Computed values

LaTe2 [P4/nmm]
functional: r2SCAN + spin-orbit coupling
remark: The undoped crystal's own electrons and holes change the coefficient by 10 μV/K or more up to 10²⁰ per cm³ at 300 K, up to 10²¹ at 600 K and up to 10²¹ at 900 K, and the second set's often at heavier doping and lower temperature too. Those values hang on the overlap, and on giving electrons and holes the same relaxation time. r2SCAN can close a real gap
undoped carriers of each sign (300 K): 2.6e+21 per cm³
undoped carriers of each sign (600 K): 2.6e+21 per cm³
undoped carriers of each sign (900 K): 2.6e+21 per cm³

Sr5Sn3 [I4/mcm, #140]
functional: r2SCAN + spin-orbit coupling
remark: The undoped crystal's own electrons and holes change the coefficient by 10 μV/K or more up to 10²¹ per cm³ at 300 K, up to 10²¹ at 600 K and up to 10²¹ at 900 K, and the second set's often at heavier doping and lower temperature too. Those values, of which some even have their sign reversed, hang on the overlap, and on giving electrons and holes the same relaxation time. r2SCAN can close a real gap. HSE06 gives these bands no gap
undoped carriers of each sign (300 K): 8.5e+19 per cm³
undoped carriers of each sign (600 K): 2e+20 per cm³
undoped carriers of each sign (900 K): 3.6e+20 per cm³

NaAlGe [P4/nmm, #129]
functional: HSE06 + spin-orbit coupling
undoped carriers of each sign (300 K): 1.4e+20 per cm³
undoped carriers of each sign (600 K): 1.8e+20 per cm³
undoped carriers of each sign (900 K): 2.3e+20 per cm³

RbBiS2 [R-3m, #166]
functional: HSE06 + spin-orbit coupling
undoped carriers of each sign (900 K): 2.6e+16 per cm³

HgSnS [P21/m]
functional: r2SCAN + spin-orbit coupling
remark: The undoped crystal's own electrons and holes change the coefficient by 10 μV/K or more up to 10²⁰ per cm³ at 300 K, up to 10²⁰ at 600 K and up to 10²⁰ at 900 K, and the second set's often at heavier doping and lower temperature too. Those values hang on the overlap, and on giving electrons and holes the same relaxation time. r2SCAN can close a real gap. HSE06 gives these bands no gap
undoped carriers of each sign (300 K): 5.6e+19 per cm³
undoped carriers of each sign (600 K): 8e+19 per cm³
undoped carriers of each sign (900 K): 1.2e+20 per cm³

As2TeSe2 [R3m, #160]
functional: HSE06 + spin-orbit coupling
undoped carriers of each sign (600 K): 5.3e+16 per cm³
undoped carriers of each sign (900 K): 1.2e+18 per cm³

cubic trihafnium tetranitride [I-43d, #220]
functional: r2SCAN + spin-orbit coupling
undoped carriers of each sign (600 K): 3.5e+14 per cm³
undoped carriers of each sign (900 K): 3.9e+16 per cm³

WMo2Se6 [P3m1, #156]
functional: HSE06 + spin-orbit coupling
undoped carriers of each sign (900 K): 4.5e+16 per cm³

BaMg2Sn2 [P4/nmm]
functional: r2SCAN + spin-orbit coupling
remark: The undoped crystal's own electrons and holes change the coefficient by 10 μV/K or more up to 10²¹ per cm³ at 300 K, up to 10²¹ at 600 K and up to 10²¹ at 900 K, and the second set's often at heavier doping and lower temperature too. Those values, of which some even have their sign reversed, hang on the overlap, and on giving electrons and holes the same relaxation time. r2SCAN can close a real gap. HSE06 gives these bands no gap
undoped carriers of each sign (300 K): 6.7e+20 per cm³
undoped carriers of each sign (600 K): 6.7e+20 per cm³
undoped carriers of each sign (900 K): 7e+20 per cm³

Pd2As [Cmc21, #36]
functional: r2SCAN + spin-orbit coupling
remark: The undoped crystal's own electrons and holes change the coefficient by 10 μV/K or more up to 10²¹ per cm³ at 300 K, up to 10²¹ at 600 K and up to 10²¹ at 900 K, and the second set's often at heavier doping and lower temperature too. Those values, of which some even have their sign reversed, hang on the overlap, and on giving electrons and holes the same relaxation time. r2SCAN can close a real gap. HSE06 gives these bands no gap
undoped carriers of each sign (300 K): 1.2e+21 per cm³
undoped carriers of each sign (600 K): 1.4e+21 per cm³
undoped carriers of each sign (900 K): 1.6e+21 per cm³

GaGeSb [P-3m1, #164]
functional: HSE06 + spin-orbit coupling
undoped carriers of each sign (300 K): 4.3e+19 per cm³
undoped carriers of each sign (600 K): 5.8e+19 per cm³
undoped carriers of each sign (900 K): 7.7e+19 per cm³

ZnPd2PtO6 [Cmmm, #65]
functional: HSE06 + spin-orbit coupling
undoped carriers of each sign (300 K): 1.6e+18 per cm³
undoped carriers of each sign (600 K): 1.6e+19 per cm³
undoped carriers of each sign (900 K): 5.8e+19 per cm³

ThAu2Si2 [I4/mmm, #139]
functional: r2SCAN + spin-orbit coupling
remark: The undoped crystal's own electrons and holes change the coefficient by 10 μV/K or more up to 10²¹ per cm³ at 300 K, up to 10²¹ at 600 K and up to 10²¹ at 900 K, and the second set's often at heavier doping and lower temperature too. Those values, of which some even have their sign reversed, hang on the overlap, and on giving electrons and holes the same relaxation time. r2SCAN can close a real gap
undoped carriers of each sign (300 K): 2.4e+21 per cm³
undoped carriers of each sign (600 K): 2.5e+21 per cm³
undoped carriers of each sign (900 K): 2.5e+21 per cm³

Sr2Bi [I4/mmm, #139]
functional: r2SCAN + spin-orbit coupling
remark: The undoped crystal's own electrons and holes change the coefficient by 10 μV/K or more up to 10²⁰ per cm³ at 300 K, up to 10²¹ at 600 K and up to 10²¹ at 900 K, and the second set's often at heavier doping and lower temperature too. Those values, of which some even have their sign reversed, hang on the overlap, and on giving electrons and holes the same relaxation time. r2SCAN can close a real gap. HSE06 gives these bands no gap
undoped carriers of each sign (300 K): 1.4e+20 per cm³
undoped carriers of each sign (600 K): 2.7e+20 per cm³
undoped carriers of each sign (900 K): 3.9e+20 per cm³

NbOI3 (niobium(V) oxytriiodide) [C2, #5]
functional: HSE06 + spin-orbit coupling
undoped carriers of each sign (900 K): 7.7e+16 per cm³

Ag2PbO2 (silver plumbite) [C2/c, #15]
functional: r2SCAN + spin-orbit coupling
undoped carriers of each sign (900 K): 1.4e+16 per cm³